Computed values

C15H10O2 [P-1] (at 1 GPa) was studied in HSE06+D3(BJ) (remark: without LO-TO splitting), where its highest-frequency Γ mode without LO–TO splitting equals 3269 cm-1. W2Ag [Fmmm] was studied in EAM (force field) (remark: without LO-TO splitting), where its highest-frequency Γ mode without LO–TO splitting equals 200 cm-1. Within PET-OMat-S (machine-learned potential), Sn7S2Se2Te3 [C2/m] (remark: without LO-TO splitting) is found to have a highest-frequency Γ mode without LO–TO splitting of 167 cm-1. Ti4AlC2Te [P-6m2, No. 187] was studied in PET-OMAD-S (machine-learned potential) (remark: without LO-TO splitting), where its highest-frequency Γ mode without LO–TO splitting equals 607 cm-1.